Calculated properties

TaNb₅Fe₂ (I4/mmm) was studied in DFT-HSE06, where its density of states within about 0.2 eV of the Fermi level equals 0.768 states/eV per atom, its spin polarisation near the Fermi level equals 6.19 %, its elastic constant C11 equals 152.9 GPa, its elastic constant C12 equals 182.2 GPa, its elastic constant C13 equals 146.0 GPa and its elastic constant C33 equals 177.0 GPa.
Cd₆S₂Te₃Se (Cm) was studied in DFT-PBEsol, where its volume equals 29.8 Å³/atom.
Within DFT-PBEsol, ScGaAu₂O₆ (P2/m) is found to have a bulk modulus of 160 GPa.
Zr₂TiO (C2/c) was studied in SevenNet-l3i5 (machine-learned potential), where its transverse speed of sound in a polycrystal equals 2.718 km/s and its elastic Debye temperature equals 354.9 K.
Within PET-OMat-S (machine-learned potential), Sc₂ZrZnCu₂Al₃ (Amm2) is found to have a bulk modulus of 95 GPa.
LaZrBiO₆ (P312) was studied in SCAN, where its formation energy equals -2.66 eV/atom.
Within r²SCAN+D3(BJ)-ATM, In₃GaSe₄ (R3m) is found to have a hole mass (harmonic mean over directions) of 0.246 m_e.
Ga₄AlSb₄As (Imm2) was studied in DFT (LDA) (remark: doubtful: the gap is so narrow that the bands may be inverted), where its hole mass (harmonic mean over directions) equals 0.048 m_e.
Within PET-OMAD-S (machine-learned potential), PtCu₄ (I4/m) is found to have a volume of 12.2 Å³/atom.
Y₂ZnGeN₄ (I-4) was studied in DFT-HSE06, where its formation energy equals -0.80 eV/atom.
Within PBEsol+D3, Zn6Te5S (Cm) (+1% biaxial strain in the (001) plane) is found to have a calculated smallest direct gap of 0.599 eV.
Within DFT-r2SCAN, Mn₂FeB₂ (Cmmm) is found to have a net magnetic moment of 1.34 μB/atom.
Cd₃ZnSe₄ (P-4m2) was studied in DFT-PBEsol, where its formation energy equals -0.57 eV/atom.
Within DFT-r2SCAN, Sc₅C₃N (P6₃mc) (+4.5% shear strain between [0001] and [1-100]) is found to have a calculated smallest direct gap of 0.198 eV.
BaCuAgVS₄ (C2) was studied in DFT-PBEsol, where its net magnetic moment equals 0.13 μB/atom.
Within r²SCAN+rVV10, Mg₂Au₄Se₃S₅ (P1) is found to have a calculated band gap of 0.70 eV.